DFT results

triclinic TiAg4GeS6 [P1, triclinic] was studied in DFT-HSE06, where its Ti–neighbour distance averaged over the 4 closest atoms equals 2.286 Å.
Within DFT-r2SCAN, tetragonal MoB2 [I41/amd, tetragonal] (on the lattice of TaB2) is found to have an average DOS within approximately ±0.2 eV of the Fermi level of 0.445 states/eV per atom, a ħω_p (directional average) of 6.757 eV, a Drude ħω_p (ab-plane component) of 7.394 eV, a bare c-axis plasma frequency ω_p,c of 5.257 eV, a bulk resistivity × MFP, directional mean of 6.966 10⁻¹⁶ Ω m² and a basal-plane ρλ of 5.954 10⁻¹⁶ Ω m².
Within DFT-r2SCAN, rhombohedral ordered In0.2Ga0.6Al0.2P [R3m, rhombohedral] (on the lattice of InGa3AlAs5) is found to have a lowest optical-branch frequency at the BZ center (negative for an imaginary mode) of 52.13 cm⁻¹.
Within optB88-vdW, tetragonal Al3NiCu2 [P4/mmm, tetragonal] is found to have a lowest optical-branch frequency at the BZ center (negative for an imaginary mode) of 109.0 cm⁻¹.
Within HSEsol, monoclinic Nb2H [C2/m, monoclinic] is found to have a volume per atom of 12.4 Å³/atom.
Within DFT-HSE06, trigonal ordered InP0.875As0.125 [P3m1, trigonal] is found to have a computed energy band gap of 1.16 eV.
Within DFT (LDA), monoclinic Au2BaSiTe3Se [Cm, monoclinic] (remark: doubtful: the gap is so narrow that the bands may be inverted) is found to have an electron effective mass m* of 0.08 m_e.
rhombohedral Y2TeH4 [R-3m, rhombohedral] was studied in DFT-r2SCAN, where its volume per atom equals 13.8 Å³/atom.
Within DFT-PBEsol, Be4CdTe5 [I-4m2] (+1.6% uniaxial strain along [001], other dimensions held) is found to have a lowest optical-branch frequency at the BZ center (negative for an imaginary mode) of 40.32 cm⁻¹.
K3TeO3F3 [R3] was studied in r2SCAN+D4, where its E_f equals -2.17 eV/atom.
orthorhombic Pd3AuW2 [Pmm2, orthorhombic] (+0.8% uniaxial strain along [001]) was studied in EAM (force field) (remark: without LO-TO splitting), where its top zone-centre optical mode equals 175 cm⁻¹.
Within MACE-MPA-0 (machine-learned potential), hexagonal PtCo3Mo2 [P-6m2, hexagonal] is found to have a C44 of 51.04 GPa, an isotropic Poisson ratio (VRH) of 0.369, a longitudinal wave speed c_L in a polycrystal of 5.007 km s⁻¹, an isotropic aggregate V_S of 2.283 km s⁻¹ and a θ_D from the mean sound velocity of 324.2 K.
tetragonal ZnPd2Ta [P4/mmm, tetragonal] was studied in HISS, where its volume per atom equals 15.0 Å³/atom.
Within WC, CaLaPdCu [F-43m] is found to have an average DOS within approximately ±0.2 eV of the Fermi level of 0.664 states/eV per atom and an average electron speed at the Fermi level of 4.912 10⁵ m/s.
InGa2AsSb2 [P3m1] (-1.2% biaxial strain in the (0001) plane) was studied in DFT-r2SCAN, where its lattice strain Δd/d_0 of the (0001) planes equals 0.607 %.
Within DFT-HSE06, orthorhombic SnIn3AgAu [Pmm2, orthorhombic] (at 4.5 GPa) is found to have a lowest optical-branch frequency at the BZ center (negative for an imaginary mode) of 51.92 cm⁻¹.
Within DFT-PBEsol, orthorhombic PtRh3Mo4 [Cmm2, orthorhombic] is found to have a bulk resistivity at room temperature of 11.1 μΩ cm.
WC-type HfS [P-6m2, hexagonal] (+2.4% biaxial strain in the (11-20) plane, other dimensions held) was studied in DFT-r2SCAN, where its mean nearest-neighbor separation equals 2.645 Å, its d_min(Hf–first shell) equals 2.645 Å and its longest Hf bond length in the first coordination shell equals 2.661 Å.
Within DFT-PBEsol, tetragonal ordered Mg0.5Cd0.5SiP2 [I-4, tetragonal] (-2.4% biaxial strain in the (001) plane) is found to have a volume per atom of 20.4 Å³/atom.
Within DFT-HSE06, chalcopyrite AgGaSe2 [I-42d] is found to have a computed energy band gap of 1.42 eV. Experiment gives it a band gap of 1.8 eV (chalcopyrite, 298 K, direct).
HfZrSi2O8 [I-4m2] was studied in DFT-PBEsol, where its E_f equals -3.24 eV/atom.
Within DFT-PBEsol, Cs2Rb2BeAsP [R3m] (+2.25% biaxial strain in the (0001) plane) is found to have an E_strain of 3.823 meV atom⁻¹ and a ⟨σ_∥⟩ (tension positive) of 0.684 GPa.
WMoPt4 [P4/mmm] was studied in PBEsol+SOC, where its average DOS within approximately ±0.4 eV of the Fermi level equals 0.693 states/eV per atom.
Within DFT-PBEsol, monoclinic BiRb2SbO4 [C2, monoclinic] (-3% uniaxial strain along [100]) is found to have a lowest optical-branch frequency at the BZ center (negative for an imaginary mode) of 53.13 cm⁻¹, an average high-frequency dielectric constant of 3.938 and a mean long-wavelength refractive index of 1.984.
Within DFT-r2SCAN, rhombohedral ordered BaGa0.5Al0.5 [R3m, rhombohedral] (+4.5% biaxial strain in the (0001) plane) is found to have a volume per atom of 44.0 Å³/atom.
Ca2ScWO6 [C2/m] was studied in DFT-r2SCAN, where its volume per atom equals 12.1 Å³/atom.
Within PET-OMAD-S (machine-learned potential), trigonal Al4In2P5As [P3m1, trigonal] is found to have a C44 of 31.14 GPa, an isotropic Poisson ratio (VRH) of 0.291, a calculated Vickers hardness (empirical relation) of 5.401 GPa, a longitudinal wave speed c_L in a polycrystal of 5.885 km s⁻¹, an isotropic aggregate V_S of 3.197 km s⁻¹ and a θ_D from the mean sound velocity of 376.5 K.
trigonal MgSrO2 [P3121, trigonal] was studied in DFT-HSE06, where its computed minimum direct band gap equals 4.941 eV.
rhombohedral ordered MgS0.8Se0.2 [R3m, rhombohedral] was studied in DFT-r2SCAN, where its E_f equals -1.62 eV/atom.
hexagonal AlNb2ZrC2 [P63/mmc, hexagonal] was studied in PET-OMAD-S (machine-learned potential), where its volume per atom equals 13.9 Å³/atom.
Hf2Ti2C3 [I4/mmm] was studied in DFT-PBEsol, where its lowest optical-branch frequency at the BZ center (negative for an imaginary mode) equals 182.9 cm⁻¹, its e-ph resistivity at 300 K (I ∥ ab) equals 44.32 μΩ cm, its phonon-limited resistivity along the c axis at 300 K equals 34.37 μΩ cm, its λ equals 0.296 and its average distance an electron travels between collisions at 300 K equals 6.285 nm.
Within vdW-DF3-opt1, monoclinic ordered CdSnS1.5Se0.5 [Cm, monoclinic] (on the lattice of Sn2Pb2S3Se) is found to have a computed energy band gap of 0.49 eV.